First-principles data

compound & case & theory & remark & result \\
\hline
thermal ABC-type ALD of NiSi (A = Ni(CH2CHCH2)2, B = SiHCl3, C = H2) on Ni/Si-terminated NiSi(111) & doses: 10 Pa for 2 s then 100 Pa for 10 s then 100 Pa for 10 s, with 5 s purges & a mean-field microkinetic model on optB88-vdW//rev-vdW-DF2 (worse than guessing on published processes) & this model missed its lab check; growth from the precursor alone may be false; the model has no sink for the precursor's carbon, so any that stays limits growth; no growth of NiSi, with solid C favoured; that may be false, as this functional puts deposition too far uphill & net Ni gain per ALD cycle at a substrate temperature of 100 °C 0.00 atoms/nm²; net Si gain per ALD cycle at a substrate temperature of 100 °C 0.00 atoms/nm² \\
thermally driven ALD of NiSi2 on (111)-oriented, Si-terminated NiSi2 with the pulse sequence Ni(MeNC(Me)NMe)2 → SiH2Cl2 & doses: 10 Pa for 2 s then 100 Pa for 10 s, with 5 s purges, Me-amd: N,N'-dimethylacetamidinate & a mean-field microkinetic model on RPBE//rev-vdW-DF2 (worse than guessing on published processes) & this model missed its lab check; growth from the precursor alone may be false; the precursor already loosens a ligand as it lands; the model has no sink for the precursor's carbon, so any that stays limits growth; saturation is unsure, as dense layers rebuild the surface; no growth of NiSi2, with solid C favoured; that may be false, as this functional puts deposition too far uphill; not yet steady & net Ni gain per ALD cycle at a substrate temperature of 200 °C 0.0097 atoms/nm²; net Si gain per ALD cycle at a substrate temperature of 200 °C 0.0080 atoms/nm²; net Ni gain per ALD cycle at a substrate temperature of 300 °C 0.00 atoms/nm²; net Si gain per ALD cycle at a substrate temperature of 300 °C 0.00 atoms/nm² \\